Calculated properties

Co3Mn2 [R-3m] / DFT (r2SCAN) / largest atomic moment 3.42 μB / magnetisation 2.41 T / size of the spin polarisation at Fermi level 21 % / lead of parallel spins over the best other order 153 meV per magnetic atom
Ba2Sb [I4/mmm] / DFT (r2SCAN) / density 5.03 g/cm³ / energy above competing phases 27 meV/atom / cohesive energy 3.29 eV/atom / states at Fermi level 0.42 per eV per atom [experiment: density = 5.23 g/cm³ (La2Sb type, X-ray diffraction)]
CdZnSb4 [F222], no spin / r2SCAN+rVV10 / volume 29.2 Å³ per atom
TaFe3 [R-3m] / DFT (r2SCAN) / shear modulus 63 GPa / Young's modulus 170 GPa
Ga2Ni3As [Pnma] / DFT (r2SCAN) / volume 13.3 Å³ per atom
B14Se5 [Cm] / r2SCAN+rVV10 / net magnetic moment 0.00 μB per atom
K3Ti4C8N16 [P-3m1], double counting: fixed, bands: r2scan, kelvin: 600 / r2SCAN+DMFT at 600 K with a fixed double counting / magnetic ions' share of the states at the poorer edge of the gap by DMFT, taken as 0 if there is no gap or a wide band sets it 0.00 %
W2NiCu [P1] / DFT (r2SCAN) / net magnetic moment 0.02 μB per atom
SnIrCo2 [P3m1] / DFT (r2SCAN) (remark: the magnetic order is undecided) / net magnetic moment 0.97 μB per atom
MgBaSbBr(102) surface [P4/nmm] / DFT (r2SCAN) / surface energy 0.31 J/m²
VCuO3 [R3c] / a test of r2SCAN+U's magnetic order (no splitting calculated) (remark: not an altermagnet) / mean altermagnetic splitting in HSE06 0.000 eV
HfNiBeS4 [Pnma] / r2SCAN+rVV10 / largest atomic moment 1.41 μB / magnetisation 0.00 T / lead of parallel spins over the best other order -6 meV per magnetic atom